Calculated properties

## Y2Zr3O9 in P-1
r2SCAN results
formation enthalpy: -3.82 eV per atom

## Co2Mn10S7 in P-4m2
r2SCAN results
maximum local magnetic moment: 4.13 μ_B
spontaneous magnetization: 0.00 T
abs(P(E_F)): 0.00 %
energy of the lowest non-ferromagnetic order relative to the ferromagnetic state: -97 meV per magnetic atom

## Zn2FeF6 in C2/m
r²SCAN+U results
bulk modulus: 59 GPa

## InTe3 in Im-3m
r²SCAN+rVV10 results
theoretical bandgap: 0.00 eV

## Zr3TaO3NS4 in C2/m
r2SCAN results
G: 24 GPa
elastic modulus: 60 GPa

## ZnInON in Pca21
strained cells' stresses (r²SCAN) results
longitudinal modulus used as AMSET input: 200 GPa

## MgBeGeSiN4 in Pc
r2SCAN results
magnetization M: 0.00 μB/atom

## ReRuAl (100) in P4mm
PBEsol results
vacuum work function: 4.13 eV

## CaPt3O6 (10-1) in C2/m
r2SCAN results
surface energy γ: 0.28 J/m^2

## CsGaTe2 in I4/mcm
r²SCAN+rVV10 with the gap of HSE06, with independent particles results
film extinction coefficient at 248 nm: 1.42
n_film(248 nm): 3.00

## Ta5GaSn2 in I4/mcm
r2SCAN results
magnetization M: 0.00 μB/atom

## PbNb4O6 in P4/mmm
r2SCAN results
magnetization M: 0.00 μB/atom

## Ca4FeO5 in C2/m
PBEsol+U results
remark: without LO-TO splitting
highest phonon wavenumber at q = 0 (without LO–TO splitting): 471 cm⁻¹

## Mn3ScO6 in P-1
r2SCAN results
bulk modulus: 167 GPa

## Mg5ZnSb4 in Pm
derived from AMSET without the carriers' screening of phonons (r²SCAN's bands fitted to HSE06's, with spin-orbit coupling), and from the phonons' Boltzmann equation (r²SCAN) results
zT_max (n-type, 300 K, calculated κ_lat): 0.23

## potassium superoxide in Cmce
HSE06+D3 results
theoretical smallest direct band-gap energy E_g,dir: 2.48 eV
crystal density: 2.20 g/cm^3
energy above the lowest-energy combination of other phases: -108 meV atom⁻¹
experiment: KO2 (I4/mmm): density 2.158 g/cm³ (293 K)